CaC2-type BaO₂ / RPA on RPBE's orbitals, for r²SCAN's lowest face / RPA surface energy: 0.41 J/m^2